Simulation summary

According to transition-state theory on r2SCAN+rVV10, the etch step (*Ge)2SiCl2 → the surface without it + SiCl2(g) (SiCl2 leaving; once the site has reacted with 1 Cl2; Ge in place of three of the site's Si neighbours) on dimer-reconstructed Si(100)-(2×1) surface with each dimer atom capped by one Cl (1.18 nm² supercell) (remark: this method missed its lab check on barriers; includes the strain of a crowded layer; the products lie above the transition state; the saddle may be that of another motion) has a log10 of the rate constant for crossing the barrier (in s⁻¹) at 25 °C of -4.0, a log10 of the rate constant for crossing the barrier (in s⁻¹) at 250 °C of 3.9 and a log10 of the rate constant for crossing the barrier (in s⁻¹) at 600 °C of 8.2.

According to ωB97M-V/SMD//B3LYP-D4, rupture of the Si–O bond of Si(OH)3-OSiH3 (a molecular model of SiO2) on attack by acetic acid in water (associative attack at 1 molar etchant, with 3 more water molecules included explicitly) (remark: this method missed its lab check) has an overall free-energy barrier ΔG‡ (25 °C, largest climb from the reactants or any earlier minimum) of 79.2 kJ mol⁻¹, a log10 of the reaction rate per bond in 1/s from the Eyring equation at 25 °C with 1 M etchant of -1.1 and a base-10 logarithm of the second-order rate constant per bond in L/(mol·s) from the Eyring equation at 25 °C and infinite dilution of -1.1.

At the r2SCAN ΔSCF on r2SCAN+rVV10 geometries level, a C atom (in C6H14NSi; bonded to H, N and 2 C; one of 2 alike) of reacted SiH3(NiPr2) (split into C6H14NSi (on O and Ru) and 3 × H (on Ru)) on (2×2)-O_hcp/Ru(0001) at θ_O = 0.25 (coverage = 0.99/nm2) (remark: not checked against measurements; other products may be lower) shows an initial-state part of the C 1s shift (relative to C bonded to H, N and 2 C in gaseous SiH3(NiPr2), after adding the adsorbate-free surface's work function) of 0.89 eV.

At the r2SCAN+rVV10//rev-vdW-DF2 level, SiHI adsorbed on Si-terminated hexagonal MoSi2(10-11) (remark: the same calculation in rev-vdW-DF2 missed its lab check; the surface itself rearranges; some starts fell apart, so it may be short-lived) shows a formation energy referenced to gas-phase SiH4, HI and H2 of -1.90 eV.

At the B2GP-PLYP-D3(BJ)//ωB97X-D3(BJ) level, electron-impact dissociative attachment of CF3SF5 gas forming SF4CF3 and F⁻ (parent molecule: trifluoromethylsulfur pentafluoride) (remark: not checked against measurements) shows a 0 K thermochemical limit for the reaction of 0.87 eV.

According to harmonic transition-state theory on r2SCAN+rVV10//rev-vdW-DF2, MoCl4* + Si* -> MoCl3* + SiCl* on Mo (321) (remark: the same calculation in rev-vdW-DF2 missed its lab check on barriers; close to its periodic image, so may depend on the cell's size; a reactant or product has no intact minimum) has a log10(k_f/s⁻¹) at 200 °C, per site at unit coverages of -4.3, a log10(k_f/s⁻¹) at 300 °C, per site at unit coverages of -1.4 and a log10(k_f/s⁻¹) at 400 °C, per site at unit coverages of 0.7.

According to RPBE//rev-vdW-DF2, Si2H6 adsorbed on Si-terminated NbSi2(10-12) precovered with 5.2 I per nm² (1.53 nm² cell) (remark: a rough estimate, and no saddle) has an E_pen through the adlayer (relative to the gas phase) of 1.40 eV.

At the r2SCAN+rVV10 level, the band of the rock of CH2 bonded to C and N (mixed with the rock of CH3 bonded to C; the lower in wavenumber of 2 such; 2 modes per cell) at the reacting site after the step O-H* + Hf(NEtMe)4 → O-Hf(NEtMe)3* + HNEtMe on α-cristobalite SiO2(101) with a single-silanol density of 4.9 nm⁻² (1.6 nm² surface cell) (remark: such values missed their lab check in r2SCAN+rVV10; the product may have lower forms) shows an intensity-weighted harmonic frequency ΣI_iω_i/ΣI_i of 789 cm^-1 and a harmonic wavenumber after deuteration (H → D) of 585 cm^-1.

At the r2SCAN meta-GGA level, the Ar(i) defect in polar orthorhombic ZrO2 shows a d_min(Ar–Zr), q = +4 of 2.49 Å and a d_min(Ar–O), q = -1 of 2.43 Å.

At the r2SCAN+rVV10 level, a free-standing (111) film of 5 cation layers cut from polar orthorhombic (Pca21) HfO2 (polar axis c, with 2 × (OH⁻ added on the positive face and H⁺ added on the negative face) per 45 Å² cell) (remark: not checked against measurements) shows a mean cation–O bond length for 3-coordinate O on the negatively polarized surface of 2.15 Å, a mean Bader charge on O atoms coordinated to 3 cations on the negatively poled surface of -1.34 e, a mean cation–O bond length for 4-coordinate O on the negatively polarized surface of 2.18 Å, a mean Bader charge on O atoms coordinated to 4 cations on the negatively poled surface of -1.33 e, a mean metal–OH distance for OH bonded to 2 metal atoms at the negative polar face of 2.21 Å and an average Bader charge of OH coordinated to 2 cations on the negatively polarized surface of -0.71 e.

According to HSE06-D3(BJ)//r2SCAN+rVV10 with a ωB97M-V cluster correction, the reaction SiH2Cl2(g) → SiH2Cl* + Cl* (dissociative adsorption; SiH2Cl goes to the As atom and Cl to the Si atom) at the two atoms of one dimer (bare Si and bare As) on otherwise hydrogen-terminated Si(001) 2x1 surface (2.36 nm² supercell) (remark: not checked against measurements) has an adsorption energy before reaction (negative if bound) of -0.43 eV.

According to HSE06 on r2SCAN geometries, a Zn atom (bonded to 3 O; to 4 O without the defect; 1.75 Å from the defect) at an O vacancy (charge 0; the missing O was bonded to 1 In, 1 Ga and 2 Zn; nearest metals In at 1.6 Å, Zn at 1.8 Å, Ga at 2.3 Å, Zn at 2.8 Å and Ga at 3.4 Å) in amorphous phase of InGaZnO4 (270 K/ps quench) (remark: such values missed their lab check; a learned potential made the glass) has a ⁶⁷Zn NQCC (C_Q) of -24.1 MHz.

At the transition-state theory on rev-vdW-DF2//r2SCAN+rVV10 (no better than guessing on published processes) level, the initial uptake of tricarbonyl(1,3-cyclohexadiene)ruthenium after the inhibitor bis(dimethylamino)dimethylsilane (100 Pa; a layer with a one-molecule gap in each cell wherever it stays, which leaves SiOCH with none) on bare Ru(0001) versus methylated amorphous SiO2 (SiOCH model) with 2.8 Si-CH3 per nm² and 1.4 OH per nm² (partial pressure of the precursor: 10 Pa) (remark: this method missed its lab check on sticking probabilities; first steps on ideal surfaces, not a film's selectivity; one patch of a glass that a learned potential made; the limits are for a further step that takes 1 s or no time; the slab may have a lower form; this approach missed its lab check on selectivity; uptake on Ru(0001) may be too high) shows a minimum log10 ratio of the uptake rate on Ru(0001) to that on SiOCH at 150 °C of 15.1, a minimum log10 ratio of the uptake rate on Ru(0001) to that on SiOCH at 250 °C of 13.5, a minimum log10 ratio of the uptake rate on Ru(0001) to that on SiOCH at 350 °C of 12.4, an upper limit of log10 of the uptake rate on Ru(0001) over that on SiOCH at 150 °C of 17.6, an upper limit of log10 of the uptake rate on Ru(0001) over that on SiOCH at 250 °C of 15.3 and an upper limit of log10 of the uptake rate on Ru(0001) over that on SiOCH at 350 °C of 13.7.

At the transition-state theory on r2SCAN+rVV10 level, the reaction RuO4 → RuO4* (between the inhibitors) at a full inhibitor layer of benzotriazole (bound by benzotriazole → C6H4N3* + ½ H2; 4.7 per nm²), less one molecule per cell, on clean Cu(111) (supercell area 1.48 nm², p_gas = 10 Pa) (remark: not checked against measurements; from a constrained structure, not a true saddle; the adsorbed precursor is ionized, so this holds only at about one per cell; the inhibitors move aside, over an unknown barrier; the top may be a constrained point on the way into the layer; with estimated vibrations) shows a lg(r_net / s⁻¹) per site, competing pathways excluded, T = 150 °C of 4.3, a lg(r_net / s⁻¹) per site, competing pathways excluded, T = 250 °C of 4.1 and a lg(r_net / s⁻¹) per site, competing pathways excluded, T = 350 °C of 3.8.

According to GGA-PBEsol, the polar Pca2₁ phase of ZrO2 with 6.25 cat.% Ti (ε = -1% (biaxial), (001) film, Zr30Ti2O64 SQS supercell, uniform P reversal along the tetragonal-mediated path) (remark: not checked against measurements) has a ferroelectric switching barrier of 42.1 meV per formula unit, an energy of the switched state referenced to the as-built state, dopants staying on the same sites of 2.5 meV per formula unit and a P_sp (half the switching charge along c) of 58.1 μC/cm².

At the collision-limit rate theory on CCSD(T)//ωB97X-D3(BJ) level, the ligand-exchange pathway from HfCl4 + BH3 to HfHCl3 + BH2Cl in the gas phase (remark: not checked against measurements; no saddle was found, and the real rate may be far lower) shows an upper limit to log₁₀ k at 100 °C (high-pressure limit, k in cm³ molecule⁻¹ s⁻¹) of -22.4, an upper limit to log₁₀ k at 200 °C (high-pressure limit, k in cm³ molecule⁻¹ s⁻¹) of -19.2, an upper limit to log₁₀ k at 300 °C (high-pressure limit, k in cm³ molecule⁻¹ s⁻¹) of -17.2 and an upper limit to log₁₀ k at 400 °C (high-pressure limit, k in cm³ molecule⁻¹ s⁻¹) of -15.8.

According to r2SCAN meta-GGA, a Ga atom (bonded to 4 O; 3.25 Å from the defect) at an O vacancy holding one H (charge -1; as H on metal; the missing O was bonded to 2 In and 1 Zn; nearest metals In at 2.0 Å, Zn at 2.3 Å, In at 2.5 Å, Ga at 2.8 Å and Ga at 3.4 Å) in amorphous InGaZnO_x (In/Ga/Zn molar ratio 3/2/1) (remark: not checked against measurements; a learned potential made the glass; it may ionize in a larger cell; metals trap two of the electrons, and in HSE06 such forms are almost never as stable as charge +1; without the cell's charged background, about 0.2 eV higher per unit of positive charge; with the core hole its sign may differ) has an initial-state contribution to the Ga 1s binding energy shift from the average over Ga atoms in the defect-free film of -0.34 eV and a Ga 1s binding energy shift in the initial-state approximation, relative to the same atom without the defect of 0.32 eV.

According to DD-r2SCAN, Cd on Ga's site in wurtzite GaN (space group P63mc) (in its lowest form at each charge) (remark: not checked against measurements) has an algebraically smallest eigenvalue of P_ij, the elastic dipole tensor, in the 0 charge state (positive if the crystal expands) of 8.4 eV, an intermediate eigenvalue of the elastic dipole tensor in charge state 0 (positive for lattice expansion) of 12.9 eV and a largest principal value of the elastic dipole tensor in charge state 0 (positive for lattice expansion) of 12.9 eV.

According to r2SCAN+rVV10, the reaction N-H* + MoO2Br2 → N-MoO2Br* + HBr at a full inhibitor layer of acetic acid (bound by AcOH + NH2* → C2H3O2* + NH3; 4.3 per nm²) on amorphous Si3N4 film surface with NH2 and NH site densities of 4.3 and 4.3 nm⁻², respectively (surface cell area 1.16 nm²) (remark: one patch of a glass that a learned potential made; the slab has a lower form) has a reacting H–Br bond distance at the saddle point of 1.59 Å, a reacting Mo–N bond distance at the saddle point of 1.97 Å, a reacting N–H bond distance at the saddle point of 1.50 Å and a reacting Mo–Br bond distance at the saddle point of 3.01 Å.

At the transition-state theory on r2SCAN+rVV10 level, butanal adsorbed on TiN(111) + 1 ML O (next-layer N sites) + 1/3 ML H (on O) (surface cell area 0.93 nm²) (remark: not checked against measurements) shows an Arrhenius activation energy E_a,des for desorption of the intact molecule, T = 250 °C of 0.68 eV, a log10 of the prefactor of molecular desorption in s⁻¹ at 250 °C of 17.3, a lg(k_des/s⁻¹), molecular desorption, T = 150 °C of 9.2, a lg(k_des/s⁻¹), molecular desorption, T = 250 °C of 10.7, a lg(k_des/s⁻¹), molecular desorption, T = 350 °C of 11.8 and a lg(k_des/s⁻¹), molecular desorption, T = 450 °C of 12.5.

According to rev-vdW-DF2, an adlayer of cod on Al-terminated θ-CuAl2(001) (1.46 nm² cell, cod: 1,5-cyclooctadiene) (remark: not checked against measurements) has an average adsorption energy per adsorbate at a coverage of 0.7 nm⁻² (negative if bound) of -1.29 eV and an average adsorption energy per adsorbate at a coverage of 2.7 nm⁻² (negative if bound) of -1.43 eV.

At the RPBE level, the bcc Mo(110) / fcc Ir(111) junction (listed from the bottom up, matched at 14:15 surface cells, strained by up to 1.1%, each crystal's close-packed rows turned from the last one's by 11°) (remark: the same calculation in r2SCAN missed its lab check; an idealized interface) shows a work of adhesion between the lower Mo and the upper Ir of 4.43 J/m².

At the ωB97M-V//ωB97X-D3(BJ) level, the product complex of the gas-phase ligand exchange Rh(CH2CHCH2)3 + SiCl4 → Rh(CH2CHCH2)2Cl + SiCl3CH2CHCH2 (singlet) (remark: not checked against measurements) shows a relative enthalpy ΔH at 298 K (isolated reactants taken as zero) of -35.8 kJ mol⁻¹.

According to r2SCAN meta-GGA, Ir (space group Fm-3m) (uniaxial strain ⊥ (100), zero transverse strain) (remark: past the first instability in r2SCAN) has a lowest phonon frequency at 12% tensile strain (small-supercell wavevectors, translational modes excluded, negative if imaginary) of -0.64 THz and a lowest phonon frequency at 18% tensile strain (small-supercell wavevectors, translational modes excluded, negative if imaginary) of -3.03 THz.

According to PBE0-D3(BJ) on r2SCAN+rVV10 geometries, one He atom in non-crystalline Ga2O3 (bottleneck geometry for a single cell: centre to nearest atom of the empty glass 1.52 Å, ring composition 5 Ga and 5 O, shortest guest–glass separation He···O 1.98 Å) (remark: not checked against measurements; a learned potential made the glass) has a permeation activation energy E_P (maximum along the most favorable pathway through the glass, measured from the free gas) of 1.78 eV and a migration energy E_m (deepest site to the peak of the lowest-barrier path across the glass) of 1.67 eV.

According to RPBE ΔSCF on r2SCAN+rVV10 geometries, a surface W atom (bonded to 10 W, and to Si and C of the adsorbate; 0.1 Å above the adsorbate-free surface's top heavy atom) beside the adsorbed product of the step SiMe3* → SiMe2* + Me* (earlier: SiMe3(NMe2) dissociates at its bond to NMe2) on clean W(110) (coverage = 0.88/nm2) (remark: its lab check passed, but had no case like this; the product may have lower forms) has a W 4f7/2 core-level binding energy (CLBE, Fermi-level reference, aligned to one measured peak) of 31.26 eV and a W 4f7/2 core-level shift with respect to the substrate line of -0.14 eV.

According to rev-vdW-DF2 with spin-orbit coupling, a 5-layer stack of MoS2 in AbA BcB CbC AcA CbC stacking (sites lettered from the bottom, anions in capitals) (remark: not checked against measurements) has an energy of the conduction band bottom at 0.53 of the Γ-to-K line with the top-side vacuum level set to zero of -4.619 eV, a wavefunction weight on layer 1 from the bottom at the conduction band edge E_c of 5 %, a wavefunction weight on layer 2 from the bottom at the conduction band edge E_c of 15 %, a wavefunction weight on layer 3 from the bottom at the conduction band edge E_c of 31 %, a wavefunction weight on layer 4 from the bottom at the conduction band edge E_c of 37 % and a wavefunction weight on layer 5 from the bottom at the conduction band edge E_c of 12 %.

According to HSE06 hybrid DFT, S-decorated O vacancy near the interface of amorphous HfO2 on amorphous InGa3Zn2O8 (at a depth of 0.7 Å in amorphous InGa3Zn2O8 from interface 1) (remark: one site in one model; one charge is only metastable; the glass itself may hold the carrier; includes a wider rearrangement of the stack; this method missed its lab check) has an E_t − E_v (+2/+1), a-InGa3Zn2O8 of 3.15 eV.

According to r2SCAN meta-GGA, an O atom (bonded to 4 Zn; 3.13 Å from the defect) at an O vacancy holding one H (charge -1; as H on metal; the missing O was bonded to 1 In and 3 Zn; nearest metals In at 1.4 Å, Zn at 1.8 Å, Zn at 2.1 Å, Zn at 2.7 Å and Zn at 3.3 Å) in amorphous indium-zinc oxide (1:3 In:Zn) (remark: not checked against measurements; a learned potential made the glass; it may ionize in a larger cell; metals trap two of the electrons, and in HSE06 such forms are almost never as stable as charge +1; without the cell's charged background, about 0.2 eV higher per unit of positive charge; with the core hole its sign may differ) has an initial-state contribution to the O 1s binding energy shift from the average over O atoms in the defect-free film of -0.46 eV and an O 1s binding energy shift in the initial-state approximation, relative to the same atom without the defect of 0.01 eV.

At the RPBE level, the aluminum (111) surface with a quarter of its top-layer atoms replaced by germanium (remark: the added element's arrangement is assumed) shows a work function of 4.00 eV.

At the ωB97M-V//ωB97X-D3(BJ) level, the gas-phase dissociation InMe2(PH3)⁻ (in loosely held pieces) → InMe2⁻ + PH3 (remark: not checked against measurements) shows a ΔE of dissociation at 0 K of 0.11 eV.

At the GGA-PBEsol level, tetragonal WSi2 (space group I4/mmm) (remark: not checked against measurements) shows a ballistic conductance per unit area across the (001) plane of 0.155 ×10¹⁵ S/m², a ballistic conductance per unit area across the (100) plane of 0.139 ×10¹⁵ S/m², a ballistic conductance per unit area across the (110) plane of 0.141 ×10¹⁵ S/m², a ballistic conductance per unit area across the (101) plane of 0.160 ×10¹⁵ S/m², a ballistic conductance per unit area across the (111) plane of 0.152 ×10¹⁵ S/m² and an orientation-averaged ballistic conductance per unit area of 0.161 ×10¹⁵ S/m².